{"compound": "bare monoclinic-phase HfO2 (-111) substrate", "system": "O atom (in C3H7O; bonded to C, and to Hf of the surface) of the adsorbed product of the step Ti(OiPr)4 → Ti(OiPr)3* + OiPr*, coverage 0.76 per nm²", "method": "HSE06 ΔSCF on r2SCAN+rVV10 geometries", "remark": "its lab check passed, but had no case like this; the product may have lower forms", "O 1s core-level binding energy (CLBE, from the surface's pre-adsorption vacuum level, aligned to one measured peak) [eV]": 535.30, "O 1s core-level shift with respect to the substrate line [eV]": -0.18}